Computed values

Compound & System & Functional & Remark & Cu 2p3/2 BE (vs. E_F, one-point calibration to experiment) [eV] & ΔE_B(Cu 2p3/2) relative to the substrate line [eV] \\
\hline
adsorbate-free Cu (111) facet & surface Cu atom (bonded to 9 Cu, and to Ti of the adsorbate; level with the adsorbate-free surface's top heavy atom; Cu-Cu 2.46 to 2.54 Å, Cu-adsorbate Ti 2.61 Å; one of 2 alike) beside the adsorbed product of the step Ti(NMe2)3* → Ti(NMe2)2* + NMe2* (earlier: Ti(NMe2)4 dissociates at its bond to NMe2), coverage 1.14 per nm² & RPBE ΔSCF on r2SCAN+rVV10 geometries & its lab check passed, but had no case like this; the product may have lower forms & 932.81 & 0.00 \\